DFT results

Q: What does rev-vdW-DF2 give for Si2H6 on the (110) surface of molybdenum precovered with 3.6 bromine atoms per nm² (surface cell area 1.12 nm²) (remark: it may split as it lands)?
A: The smallest bond length between Si of the adsorbate and Mo of the surface is 2.57 angstrom, the smallest bond length between H of the adsorbate and Mo of the surface is 1.84 angstrom, the largest Si-H bond length inside the adsorbate is 1.79 angstrom and the intramolecular Si–Si bond length of the adsorbed species is 2.36 angstrom.